First-principles data

orthorhombic ordered Mg₀.₂₅Cd₀.₇₅Se₀.₂₅Te₀.₇₅ (Amm2, #38), S_Se, substitution level 1/4 | r2SCAN | a-axis length: 4.541 angstrom | lattice parameter b: 9.069 angstrom | cell length c: 12.79 angstrom | ⟨d_NN⟩ (dopant site, 4-fold coordination): 2.606 angstrom | lattice volume change on a per-atom basis: -0.757 %
L12 Ni3Fe (Pm-3m), In substituting for Ni, 1 in 24 | r2SCAN | a-axis length: 3.546 angstrom | ⟨d_NN⟩ (dopant site, 12-fold coordination): 2.594 angstrom | lattice volume change on a per-atom basis: 2.730 %
cubic CuMoNbTi (F-43m, #216) | PBEsol | a-axis length: 6.238 angstrom | theoretical density: 8.217 g/cm^3 | mean nearest-neighbour (NN) spacing: 2.701 angstrom | mean nearest-neighbour (NN) distance of copper for a coordination number of 8: 2.701 angstrom
Pd3Se4 (R-3m) | r²SCAN+D3(BJ) | a-axis length: 3.746 angstrom | cell length c: 33.49 angstrom